DFT results

Q: What does HSE06, with r2SCAN's spin-orbit correction give for HP-Bi2O3 (space group P31c)?
A: The calculated band gap in the photodiode is 2.51 eV.

Q: What does HSE06, with r2SCAN's spin-orbit correction and a shift set by hand give for Sr3Ga2N4 (space group Pnna) (wavelength: 355, thickness: 2000, diameter: 50, bias: 3, gap: HSE06, bands: semilocal, shift: 0.34) (remark: with an input set by hand)?
A: The calculated band gap in the photodiode is 3.10 eV.

Q: What does HSE06, with r2SCAN's spin-orbit correction give for lanthanum sulfide (La2S3) (space group Pnma)?
A: The calculated band gap in the photodiode is 1.57 eV.

Q: What does HSE06, with r2SCAN's spin-orbit correction give for antiperovskite Ca3BiN (space group Pm-3m)?
A: The calculated band gap in the photodiode is 0.71 eV.